First-principles data

formula & space group & system & functional & result \\
\hline
In2Ga5As2Sb5 & Imm2 & Se substituting for As, 1 in 4 & AM05 & calculated gap between filled and empty levels 0.000 eV \\
ZrIn$_{7}$S$_{8}$ (zirconium indium sulfide) & Cm & closely spaced dopants & HSE06 & calculated gap between filled and empty levels 0.000 eV \\
Na$_{4}$FeO$_{3}$ (sodium iron oxide) & Cc & H$_\text{i}^{0}$, supercell of 48 atoms & r2SCAN & calculated gap between filled and empty levels 0.620 eV \\
CeIrSb & Pnma & neutral Ce vacancy, 24-atom cell & HSE06 & calculated gap between filled and empty levels 0.000 eV \\
spinel zinc gallium oxide & - & Ir$_\text{Zn}$, site fraction 1/4 & HSE06 & calculated gap between filled and empty levels 1.771 eV; net spin moment of the cell 3 μB; largest spin moment on one atom 2.273 μB \\
Hg$_{2}$GeSiAs$_{4}$ & I-4 & Au$_\text{Hg}$ (site 1 of 2), site fraction 1/8 & HSE06 & calculated gap between filled and empty levels 0.000 eV \\
In$_{6}$TeS$_{3}$Se$_{2}$ & P3m1 & P$_\text{S}$ (site 2 of 3), site fraction 1/9 & vdW-DF2 & calculated gap between filled and empty levels 0.000 eV \\
In$_{5}$Ga$_{2}$As$_{7}$ (indium gallium arsenide) & R3m & V$_\text{In}^{0}$ (site 2 of 5), supercell of 42 atoms & r2SCAN0 & calculated gap between filled and empty levels 0.000 eV; largest spin moment on one atom 0.125 μB \\
CdZn3O4 & I-42m & - & LDA & calculated gap between filled and empty levels 0.200 eV \\
Ga$_{5}$Al$_{3}$Se$_{5}$S$_{3}$ & P3m1 & I$_\text{S}$ (site 2 of 3), x_I = 16.7% & HSE06+D3(BJ) & calculated gap between filled and empty levels 0.000 eV \\
Ga7P3As2Sb2 & Cm & Ge substituting for P (site 1 of 3), 1 in 9 & LDA & calculated gap between filled and empty levels 0.000 eV \\
Cu2CdGeTe4 & I-42m & Bi substituting for Te, 5% Bi & r2SCAN & calculated gap between filled and empty levels 0.000 eV \\
vanadium(IV) selenide (VSe$_{2}$) & - & I$_\text{Se}$ in a sheet, x_I = 12.5% & HISS & calculated gap between filled and empty levels 1.213 eV; net spin moment of the cell 5 μB; largest spin moment on one atom 1.793 μB \\
InAlPSb & P3m1 & Bi$_\text{Sb}$ (next to 1 Al and 3 In), site fraction 1/18 & r2SCAN & calculated gap between filled and empty levels 0.103 eV \\
ordered Sn$_{0.5}$Ge$_{0.5}$Se & Cm & Ge$_\text{Se}^{0}$ (site 1 of 8), supercell of 48 atoms & HISS+SOC & calculated gap between filled and empty levels 0.000 eV \\
zinc-blende mercury(II) selenide & F-43m & Tl$_\text{Hg}$, site fraction 1/16 & MS0 & calculated gap between filled and empty levels 0.000 eV \\